Simulation summary

monoclinic Y3W2SbO12 [Pc] / DD-r2SCANH with spin-orbit coupling / energy by which the lowest direct gap exceeds the band gap with the DD-r2SCANH functional 0.09 eV
rhombohedral Sr5Bi2Te2 [R-3m] / r2SCAN+rVV10 / K0 30 GPa
trigonal Na3Ti3Mo4Si4N16 [P3m1], (0001) surface / r2SCAN / surface energy 0.04 J/m²
RbCu2PaS4 [Cmcm] / r2SCAN / K0 32 GPa
tetragonal NH4Rb4Mn2Cl9 [I-4m2] / r2SCAN+rVV10 / density ρ 2.76 g/cm³ / formation energy ΔEcp relative to the most competing phases 28 meV atom⁻¹ / E_coh per atom 3.43 eV/atom
rhombohedral Pt3Ge [R-3] / r2SCAN / K0 208 GPa
cubic Fe3Te4 [Fd-3m] / r2SCAN / highest magnetic moment on any atom 3.20 μB / magnetic polarization J 0.21 T / absolute spin polarisation at the Fermi level 41 % / energy gain of the FM state over the most stable alternative spin configuration -198 meV per magnetic atom
monoclinic KGaSe2 [C2/c] / r2SCAN+rVV10 / modulus of rigidity 13 GPa / elastic modulus (E) 35 GPa
trigonal Bi2HgZr4N3 [P-3m1] / r2SCAN (remark: with spin-orbit coupling) / formation energy ΔEcp relative to the most competing phases 63 meV atom⁻¹
monoclinic Hf2N2IBr [P21/m] / r2SCAN / density ρ 6.90 g/cm³ / formation energy ΔEcp relative to the most competing phases -3 meV atom⁻¹ / E_coh per atom 5.94 eV/atom
orthorhombic Ag2BiIF4 [Pnma] / HSE06 / formation energy from the elements -1.61 eV/atom
trigonal IrSbI [P-3m1] / r2SCAN+rVV10 / formation energy from the elements -0.17 eV/atom
hexagonal Zr2CdO [P63/mmc] / r2SCAN / magnetic moment 0.00 μ_B/atom
orthorhombic GaAl2BO6 [Pnma] / HSE06 / computed smallest valence-to-conduction band separation at the same k-point 6.44 eV / computed E_gap with SO coupling 6.36 eV / density ρ 4.49 g/cm³ / formation energy ΔEcp relative to the most competing phases 23 meV atom⁻¹
Mg12Zn3RhTe16 [I-43m] / HSE06 / computed bandgap 1.66 eV
Y4Si2PO8Cl [P21/m] / r2SCAN / cell volume per atom 14.0 Å^3/atom
orthorhombic Zr3Ru2OsB3 [Amm2], (031) surface / r2SCAN / surface energy 2.81 J/m²
monoclinic Os2As2TeSe [P21], (100) surface / r2SCAN+rVV10 / surface energy 0.74 J/m²
triclinic Mn40Fe15Be [P1] / r2SCAN / highest magnetic moment on any atom 3.44 μB / magnetic polarization J 0.00 T / absolute spin polarisation at the Fermi level 0.00 %
ScTaC [F-43m] / r2SCAN / modulus of rigidity 72.3 GPa / elastic modulus (E) 185 GPa
triclinic Cd14GeTe16 [P1], (010) surface / r2SCAN+rVV10 (remark: may be polar) / surface energy 0.41 J/m²
LaAlB4 [Pbam] / r2SCAN / magnetic moment 0.00 μ_B/atom
La19Ir4In17 [P4/m] / r2SCAN (remark: the magnetic order is undecided) / magnetic moment 0.00 μ_B/atom
monoclinic LuTi8O6 [P2/m] / r2SCAN / density ρ 5.74 g/cm³ / formation energy ΔEcp relative to the most competing phases 70 meV atom⁻¹ / E_coh per atom 6.26 eV/atom / DOS at the Fermi level 0.25 per eV per atom
cubic Y3Ni2ZnN [Fd-3m] / r2SCAN / formation energy from the elements -0.76 eV/atom
triclinic Ba24AuIn16P31 [P1] / r2SCAN / K0 43 GPa
tetragonal NaSrWReO8 [I-4] / HSE06 / computed bandgap 4.78 eV
orthorhombic HfW2N4 [Pnnm], (100) surface / r2SCAN / valence band maximum below the vacuum level 2.70 eV
cubic InAl3P4 [P-43m] / HSE06 / computed bandgap 2.40 eV
orthorhombic ScTi2Ru3 [Cmmm] / r2SCAN / formation energy from the elements -0.76 eV/atom
Bi8Al2CrSi9O36 [Pm], (010) surface, slab: large / the study of adsorption in HSE06 (starting from r2SCAN's structures) (remark: on one of two sides that nearly tie) / adsorption energy E_ads of OH calculated with the HSE06 hybrid functional 2.61 eV
TiNbRh2 [I4/mmm], (112) surface / r2SCAN / surface energy 1.95 J/m²